Computed values

* AuIn8 (I4/mmm), (100) surface, 19.6 Å film: r²SCAN+SOC DOS within ~0.2 eV of EF 0.369 states/eV per atom
* In2AlBSb4 (Cm), (010) surface, 6.4 Å film: r2SCAN DOS within ~0.2 eV of EF 0.205 states/eV per atom
* Ge3C2 (Imm2): r2SCAN a-axis lattice constant 3.359 Å, cell length b 17.06 Å, c-axis length 4.783 Å, density 5.863 g/cm³, average nearest-neighbor distance 2.033 Å, Ge–neighbour distance averaged over the 2 closest atoms 2.061 Å
* Mg4Pb4S7Se (C2/m), neutral S vacancy (site 4 of 4), 32-atom cell: LDA theoretical E_LUMO − E_HOMO 0.368 eV
* monoclinic intermetallic Au₆Ag₅Sn (010) surface (C2/m, #12), 8.7-Å-thick slab: r2SCAN surface energy γ 0.99 J/m²
* nickel aluminum selenide Ni₅AlSe₂, Se(Ni)× (10-fold site) in a sheet, 32-atom supercell, elemental reference states: SevenNet-0 (machine-learned potential) defect formation enthalpy ΔHf 0.95 eV
* orthorhombic magnesium mercury sulfide Mg₂HgS₃ (010) surface (Fdd2, #43), 18.2-Å-thick slab: SCAN+rVV10 theoretical energy gap 2.29 eV
* Hf₃AlC₂ MAX phase, v(C)×, supercell of 36 atoms: r2SCAN avg. 1NN radial relaxation around the defect (+ outward, − inward) 0.079 Å, largest host-atom relaxation distance 0.082 Å
* tetragonal silver copper aluminum selenide Ag₂CuAlSe₄ (I-4, #82), In(Cu), sublattice concentration 1/4: PBEsol DOS within ~0.4 eV of EF 0.532 states/eV per atom
* tetragonal intermetallic Ti₅Cu₂Ni (I4/mmm, #139): EAM (force field) (remark: doubtful: the cell and its end members may not have kept one structure) mixing energy relative to Ti₅Ni₃ and Ti₅Cu₃ in the Im-3m structure 0.452 meV atom⁻¹
* tetragonal intermetallic Cu₁₄ZnIn (P4/mmm, #123): HSE06 DOS within ~0.4 eV of EF 0.223 states/eV per atom
* orthorhombic intermetallic FePt₃Cu₂ (010) surface (Cmmm, #65), 5.8-Å-thick slab: PBEsol surface energy γ 2.31 J/m²
* β-gallium monoselenide (P6₃/mmc, #194), W(Ga), sublattice concentration 1/16: r²SCAN+D3(BJ)-ATM (remark: doubtful: it includes the strain energy of another functional's geometry) energy of substitution 4.04 eV
* tetragonal iron aluminum oxide FeAlO₄ (110) surface (I4₁md, #109), 8.7-Å-thick slab: PBEsol (remark: not the ground state; doubtful: the gap is so narrow that the bands may be crossed or inverted) theoretical energy gap 0.13 eV
* trigonal ordered Cd₀.₁₂₅Zn₀.₈₇₅S₀.₇₅Te₀.₂₅ (P3m1, #156): PBEsol elastic tensor component C33 124.8 GPa, elastic tensor component C44 23.04 GPa, Poisson's ratio (Hill) 0.314
* monoclinic tin hafnium selenide SnHfSe₃ (P2₁/m, #11), nanosheet, layer count 2: r2SCAN electron affinity 4.77 eV
* monoclinic K₄CuAgSbBi (Cm, #8): N12 hole eff. mass (directional harmonic avg.) 1.254 m₀, mixing energy relative to K₄Cu₂SbBi and K₄Ag₂SbBi in the Amm2 structure 1.587 meV atom⁻¹
* tetragonal yttrium telluride Y₅Te (110) surface (P4/mmm, #123), 8.0-Å-thick slab: r2SCAN DOS within ~0.2 eV of EF 1.335 states/eV per atom
* orthorhombic ordered CoGa₀.₂₅Al₀.₇₅ (Pmmm, #47), v(Co)× (next to 4 Al and 4 Ga), supercell of 32 atoms: HSE06 DOS within ~0.4 eV of EF 0.194 states/eV per atom
* SrRh2As2 (I4/mmm), Sn substituting for As, 1 in 10: r2SCAN DOS within ~0.4 eV of EF 0.626 states/eV per atom
* orthorhombic indium aluminum phosphide In₂AlP₃ (110) surface (Cmc2₁, #36), 11.9-Å-thick slab: HSE06 electron affinity 3.49 eV
* Zr3Fe2Cu (P4/mmm), (101) surface, 8.9 Å film: WC E_vac − EF 3.80 eV
* triclinic intermetallic Ag₃Zn₄Al₄ (P-1, #2): vdW-DF-cx (remark: doubtful: it includes the strain energy of another functional's geometry) E_form -0.01 eV/atom
* tetragonal intermetallic CaMg₅Sc₄ (P4/mmm, #123), Lu(Sc) (next to 8 Mg and 6 Sc), sublattice concentration 1/16: r²SCAN+SOC energy of substitution 0.01 eV